Computed values

One impact of a neutral 35 eV Ar atom on unsupported ML h-BN (incident along the surface normal, aim point 0.1 Å from the topmost B, trajectory 0.10 Å from a top B and 1.38 Å from a top N, T = 0 K, depth measured down from the topmost host atom (negative above)) was studied in r2SCAN molecular dynamics (remark: one trajectory, not a mean), where its projectile depth at 1 fs equals -3.47 Å, its projectile depth at 6 fs equals -2.82 Å, its projectile depth at 11 fs equals -2.17 Å, its projectile depth at 16.3 fs equals -1.53 Å, its projectile depth at 21.1 fs equals -1.06 Å and its projectile depth at 24.5 fs equals -0.88 Å.

Within r2SCAN+rVV10, the etch step ClF3(g) → ClF (near the surface, with no covalent bond to it) + 2 F (each on 1 Ge) (ClF3 breaking its Cl-F bond) on bare Ge(111), with adatoms and rest atoms (2×2) (1.66 nm² slab model) is found to have a dipole change Δμ per cell along the outward surface normal (adsorbed-product state minus starting surface) of -0.52 e Å.

Al(C2H5)3 adsorbed on Al-terminated θ-CuAl2(001) precovered with 3.3 (Cp) per nm² (1.83 nm² cell) was studied in optB88-vdW//rev-vdW-DF2 (remark: a rough estimate, and no saddle; the path's top lies elsewhere), where its energy required to push the molecule through the adsorbed layer, relative to the gas equals 0.64 eV.

Within HSE06 on r2SCAN+rVV10 geometries, O-doped wurtzite Al0.75Sc0.25N with O on 6.25% of anion sites and charge-compensating vacancies on 2.08% of cation sites ((0001) film with εxx = εyy = 0% in the film plane, one Al35Sc12N45O3 SQS supercell, all dipoles reversed together via the layered hexagonal structure) (remark: not checked against measurements) is found to have a switching barrier Eb of 283.9 meV per formula unit.

(111) cleavage with As replacing Si atoms at the fracture plane in silicon (Si) (Fd-3m) (7.8 As atoms/nm² (1 per primitive in-plane cell), charge-neutral supercell, cleaved between atomic layers 2.36 Å apart) was studied in DFT-r2SCAN (remark: the guests' form in the crystal is probably only metastable; on a k-mesh that may miss the band edges), where its calculated band gap at large rigid separation equals 0.47 eV.

Within r2SCAN ΔSCF, a Zn atom (with a share of the trapped electrons; neighbours O at 1.94 and 2.10 Å; H at 1.89 Å; nearest metal Zn at 2.47 Å; 1.53 Å from the defect) at an O vacancy holding one H (charge -1; as H on metal; the missing O was bonded to 1 In and 3 Zn; nearest metals Zn at 1.5 Å, Zn at 1.9 Å, In at 2.2 Å, Zn at 2.7 Å and Zn at 2.9 Å) in indium zinc oxide (amorphous, 1 In per 3 Zn) (remark: not checked against measurements; a learned potential made the glass; it may ionize in a larger cell; metals trap two of the electrons, and in HSE06 such forms are almost never as stable as charge +1; without the cell's charged background, about 0.2 eV higher per unit of positive charge) is found to have a XPS chemical shift ΔEb of the Zn 2p level relative to its mean in the defect-free film of 0.21 eV.

the gas-phase dissociative ionization e⁻ + AlMe3(thf) → AlMe3 + THF⁺ + 2 e⁻ (thf: tetrahydrofuran) was studied in CCSD(T)//ωB97X-D3(BJ) (remark: not checked against measurements), where its thermochemical threshold at 0 K equals 10.42 eV.

Within DFT-r2SCAN, an O atom (bonded to 3 In and 1 Zn; 2.84 Å from the defect) at interstitial H (charge -1; as H on metal; nearest metals Zn at 1.6 Å, Zn at 1.8 Å, Zn at 2.9 Å, In at 2.9 Å and In at 3.1 Å) in indium zinc oxide (amorphous, 2 In per 1 Zn) (remark: not checked against measurements; a learned potential made the glass; usually not the lowest form at this charge; without the cell's charged background, about 0.2 eV higher per unit of positive charge; with the core hole its sign may differ) is found to have an O 1s XPS binding energy shift (initial-state approximation) referenced to the mean of all O sites in the defect-free film of 0.62 eV and a change in the atom's initial-state O 1s binding energy on introducing the defect of -0.14 eV.

Within r2SCAN-D4//ωB97X-D3(BJ), an intermediate structure in the gas-phase conversion of Mo(CH2CHCHCH2)2 and H2 into MoH2(CH2CHCHCH2)2 by oxidative addition (spin triplet, original bonds retained alongside the new ones) (remark: not checked against measurements) is found to have an enthalpy relative to the separated reactants at 298 K of -2.2 kJ mol⁻¹.

Within HSE06//r2SCAN+rVV10, the removal of one surface atom as H2O(g) on rearranged form of fluorinated hexagonal La2O3(0001), with F, after adsorbing 3.3 HF per nm² (1.20 nm² cell) (remark: not checked against measurements; a rebuilt layer, which a real surface needn't reach; an upper bound) is found to have a removal energy at the easiest site found, with any ligands taken from the surface of 1.12 eV.

Within r2SCAN+rVV10, the band of the O-H stretch of hydrogen-bonded OH bonded to two Hf (one mode per cell) at the reacting site after the step O-H* + ZrCl4 → O-ZrCl3* + HCl on OH-covered monoclinic HfO2(-111) (2.3 terminal OH nm⁻², 2.3 bridging OH nm⁻²) (A_cell = 1.3 nm²) (remark: such values missed their lab check in r2SCAN+rVV10; the product may have lower forms; rough for a hydrogen-bonded group) is found to have an anharmonic frequency (Morse estimate) of 2765 cm-1.

Within ωB97M-V/SMD//B3LYP-D4 with no outer waters, the aqueous conversion of [Mn(C2H6O7P2)(H2O)4]⁺ (octahedral, quintet, ligand bound by 2 phosphoryl O, protonated at alcohol O and phosphoryl O ×2) to [Mn(C2H7O7P2)(OH)(H2O)3]⁺ (octahedral, quintet, ligand bound by 2 phosphoryl O, protonated at alcohol O and phosphoryl O ×3) (balanced by liquid water; ligand, in any protonation state: 1-hydroxyethane-1,1-diphosphonate) (remark: not checked against measurements) is found to have a Gibbs energy change under standard-state conditions at 25 °C of 4.5 kJ mol⁻¹.

diffusion of the interstitial O along the coincidence interface of Al3Sc(111) with Ru(0001) (3:13 lattice match, 16.1° rotation, strains of 2.7% and 2.7% in Ru) was studied in DFT-PBEsol (remark: the same calculation in r2SCAN missed its lab check; an idealized interface), where its migration barrier along [10-1] equals 0.55 eV, its migration barrier along [-12-1] equals 0.55 eV, its minimum migration barrier over directions, relative to the bulk value equals 0.12 eV and its migration barrier in the easiest direction minus the bulk's, plus the segregation energy equals -0.42 eV.

Within transition-state theory on r2SCAN+rVV10 with PBEsol's prefactor, B_1 on Pd(100) (remark: this method missed its lab check on barriers; the saddle lies beneath the surface; the slab's magnetism may be an artefact) is found to have a k_hop per path along the easiest direction (T = 25 °C) of 0.0064 s⁻¹, a k_hop per path along the easiest direction (T = 100 °C) of 7.7 s⁻¹, a k_hop per path along the easiest direction (T = 250 °C) of 25000 s⁻¹ and a k_hop per path along the easiest direction (T = 400 °C) of 2.3e+06 s⁻¹.

A Ga vacancy paired with an As-on-Ga antisite defect in cubic gallium arsenide (charge 0, spin 1/2, about C1 symmetry, nucleus: As with 4 Ga at 2.45 to 2.47 Å, 4.05 Å from the atom with the most spin) was studied in PBEsol on HSE06 geometries (remark: probably depends on the cell's size; rough, as it's sensitive to the k-mesh), where its CQ(⁷⁵As) equals 7.17 MHz.

Within r2SCAN on r2SCAN+rVV10 geometries, a surface O atom (bonded to H and 2 Zn; donating an H bond to O; 0.2 Å above the adsorbate-free surface's top heavy atom; one of 2 alike) beside the adsorbed product of the step O-InMe(dmp)* + H2O → O-In(OH)(dmp)* + CH4 (earlier: InMe2(dmp) binds at O-H and loses Me as CH4; dmp = 3-dimethylaminopropyl) on hydroxylated wurtzite ZnO(0001) (5.6 bridging OH/nm²) (areal coverage of 0.92 per square nanometer) (remark: the slab has an unscreened polarization field; the product may have lower forms) is found to have an atoms-in-molecules (AIM) charge on O in the ground state of -1.30 e, a final-state Bader charge of O, including the core-hole charge of -0.81 e and a difference between the highest and lowest initial-state O 1s shifts of like atoms of 0.21 eV.

the Si-Si bond of Si(OH)-Si at a corner of an H-terminated ten-atom silicon cluster (a (111) surface model), oxidized by H2O2 in the presence of HCl in water (multi-step oxidation pathway, 3 extra explicit waters, 1 mol L⁻¹ pre-associated etchant) was studied in LC-ωPBE-D3(BJ)/SMD//B3LYP-D4 (remark: this method missed its lab check), where its relative Gibbs energy of the pre-reactive complex (25 °C, separated reactants as zero) equals 19.6 kJ mol⁻¹, its Gibbs free energy of the first transition state (Si-O bond formation and H transfer) relative to the separated reactants at 25 °C equals 97.0 kJ mol⁻¹, its Gibbs free energy of the intermediate (adduct) relative to the separated reactants at 25 °C equals 90.4 kJ mol⁻¹, its second transition-state free energy at 25 °C for silicon–oxygen bond formation with hydrogen transfer and cleavage of the Si–Si and O–O bonds, referenced to infinitely separated reactants equals 135.5 kJ mol⁻¹ and its relative free energy of the product complex (PC) at 25 °C, with the sum of the isolated reactants set to zero equals -483.0 kJ mol⁻¹.

Within binary-encounter-Bethe (BEB) theory on G0W0 levels//ωB97X-D3(BJ), gaseous AsEt3 (name: triethylarsine) (remark: not checked against measurements) is found to have an electron energy at which the ionization cross section peaks of 68 eV.

C on Si's site next to Hf on Si's site in alpha-quartz SiO2 (P3221) (charge +1, spin 1/2, about C1 symmetry, nucleus: C with 3 O at 1.25 to 1.30 Å, part of the defect, 2.6 Å from the atom with the most spin) was studied in PBEsol on HSE06 geometries, where its carbon-13 contact hyperfine coupling equals -0.41 MHz, its anisotropic ¹³C HFC A_aniso (A∥ = A_iso + 2A_aniso) equals 0.95 MHz and its site spin magnetisation (Voronoi-cell integration) equals 0.001 electrons.

Within harmonic transition-state theory on RPBE//rev-vdW-DF2, CF2O(a) → CF2(a) + O(a) on the Rh(100) facet is found to have a log10 kb (s⁻¹ per site, unit coverages) at 300 °C of 3.8 and a log10 of the reactive sticking probability at 300 °C of -13.1.

Within rev-vdW-DF2, the ALD surface step Co(CH3CH(CH2)NC(CH3)NCH(CH3)CH3)* → Co* + CH3CH(CH2)NC(CH3)NCH(CH3)CH3* on the Al/Co-terminated CoAl(110) slab (remark: the program warned about an electronic state; the barrier may be far too high, as the path may not begin at the reactant's lowest pose) is found to have a Co-N bond length in the transition state (breaking bond) of 2.43 Å, an absolute value of the transition-state imaginary frequency, frozen slab of 45 cm-1 and a net charge on the adsorbate at the saddle point (Bader partitioning) of -1.27 e.

Within DFT-r2SCAN, one N atom replacing one O atom in amorphous Ga-Zn oxide (Ga:Zn atomic ratio 5:1) (charge +1, as N bonded to an O, with O bonded to Ga at 1.83 Å, and N bonded to Ga at 1.91 Å, Ga at 1.95 Å, Zn at 2.10 Å) (remark: a learned potential made the glass) is found to have a r(O–N) of 1.515 Å, a wavenumber of the highest harmonic normal mode of the defect in a frozen host of 826 cm-1, a Bader charge of that O of -0.85 e and a Bader charge of that N of -0.95 e.

neutral Si–Ge bond hydrolysis in Si(GeH3)(OH)2–GeH3 (SiGe cluster model) in water (without additional explicit water molecules, etchant 1 mol L⁻¹, direct path (no adduct)) was studied in ωB97M-V/C-PCM//B3LYP-D4 (remark: this method missed its lab check; the change with temperature is unreliable; ωB97M-V's barriers for Ge and SiGe are far above those from measured etch rates), where its decadic logarithm of the Eyring–Polanyi rate per bond in s⁻¹ at 80 °C in neat water equals -6.7 and its decadic logarithm of the Eyring–Polanyi rate per bond in s⁻¹ at 160 °C in neat water equals -3.9.

Within RPBE on rescaled PBEsol geometries, a self-supporting film (orientation (100), thickness 0.69 nm) of nickel (Ni) (Fm-3m) (4-layer slab at 300 K, current in the [011] direction) (remark: not checked against measurements) is found to have a ballistic conductance per width G/W at -0.2 eV relative to the Fermi level of 14.4 G₀/nm, a ballistic conductance per width G/W at -0.1 eV relative to the Fermi level of 15.7 G₀/nm, a ballistic conductance per width G/W at +0.1 eV relative to the Fermi level of 13.3 G₀/nm and a ballistic conductance per width G/W at +0.2 eV relative to the Fermi level of 12.4 G₀/nm.

Within r2SCAN+rVV10, AlN(0001), with three F for every four top Al atoms, after adsorbing 8.0 HF per nm² (1.00 nm² cell) (remark: a rebuilt layer, which a real surface needn't reach; the polar slab has an unscreened field) is found to have a mean back-bond length before the modification step for surface aluminum that takes up 1 added F (only bonds to fluorine and nitrogen that remain intact) of 1.877 Å.

Within r2SCAN+rVV10, the etch step (*GeH)(*Si)2SiH + Cl2(g) → (*Si)2SiHCl + *GeHCl (Cl2 breaking the Si-Ge dimer bond) on (2×1) Si0.5Ge0.5(100) with one hydrogen atom chemisorbed on each atom of the surface dimers (initial coordination shell of Si: H at 1.49 Å, two Si at 2.35 and 2.36 Å, Ge at 2.46 Å, rupture of the 2.46 Å bond, supercell area 1.22 nm²) (remark: this method missed its lab check on barriers; a lower path may exist; for an etchant aimed at that atom, though a free one may go elsewhere; one random arrangement of the alloy) is found to have an activation barrier relative to the adsorbed reactants of 0.34 eV, a transition-state energy minus the sum of the isolated reactant energies of 0.07 eV and an overall activation barrier ΔE‡ (largest uphill difference between any state and a subsequent one) of 0.34 eV.

Within DFT-r2SCAN, Ru at the Σ5 [001] symmetric tilt grain boundary with (310) boundary plane in fcc Ir (GB solute coverage = 1.07 atoms nm⁻²) (remark: this method missed its lab check) is found to have a most negative segregation energy among the sites, from the most stable site in bulk Ir (negative = attractive) of -0.07 eV.

Within LAK on r2SCAN geometries, a hydroxyl's O at interstitial H (charge -1; with two electrons trapped on metals) in amorphous InGaZnO4 of low density (4.75 g/cm³) (remark: such values missed their lab check; a learned potential made the glass; some sites may ionize in a larger cell; some sites aren't minima in HSE06; some sites include a lasting rearrangement of the glass; most sites are probably less stable than at charge +1) is found to have an unsigned ¹⁷O QCC (C_Q), avg. of the 7 O(1 In, 1 Zn) sites of 6.31 MHz and an unsigned ¹⁷O QCC (C_Q), avg. of the 4 O(1 In, 2 Zn) sites of 6.64 MHz.

Si3H8* → SiH3SiH2* + SiH3* on Cl-precovered, Si-terminated Mo3Si(110) (8.9 Cl/nm²) (lateral cell area: 1.35 nm²) was studied in r2SCAN+rVV10//rev-vdW-DF2 (remark: the same calculation in rev-vdW-DF2 missed its lab check on clean surfaces' barriers; the layer rearranges into a higher form than its reference, and a lower one may exist; DFT didn't follow the whole path; it binds differently on the clean surface), where its ETS(covered) − ETS(clean), both relative to the gas phase equals 3.75 eV.

Within rev-vdW-DF2, an ordered monolayer of the carboxylic acid C11H5F17O2 (R-COOH → RCOO* + ½ H2, R = 1H,1H,2H,2H-perfluorodecyl) on bare Au(111) (3.43 molecules per nm², 1 per cell) (remark: this kind of calculation missed its lab check; such changes were mostly too negative; without the herringbone reconstruction) is found to have a change in work function after coating (Δφ) of 1.04 eV.

polar orthorhombic HfO2 (Pca2₁) with N on 3.12% of anion sites, charge-compensated by vacancies on 1.56% of O sites (clamping: polar-phase (111) plane at +2% biaxial strain, orientation: lowest in energy for this phase, cell: Hf32O61N2) was studied in r2SCAN+rVV10 (remark: not checked against measurements), where its shortest edge length of the pseudo-cubic unit cell equals 5.063 Å, its intermediate axis length of the pseudocubic unit cell equals 5.090 Å and its longest pseudocubic lattice constant equals 5.285 Å.

SnO2:Mn (P42/mnm, 4.17% of the Sn sublattice, [Mn] = 1.1×10²¹ cm⁻³) (neutral dopants in a periodic supercell, undoped r2SCAN lattice parameters, without SOC) was studied in HSE06 on r2SCAN geometries (remark: not checked against measurements), where its mean energy of the majority-spin Mn d level in the conduction band above the valence band edge equals 3.26 eV, its Ed,min − EV for the majority-spin Mn d level in the conduction band equals 3.15 eV, its top of the majority-spin Mn d level in the conduction band above the valence band edge equals 3.31 eV, its occupation of the Mn d level in the conduction band in the majority-spin channel equals 0.0 % and its manganese share of the majority-spin Mn d band in the conduction band equals 55 %.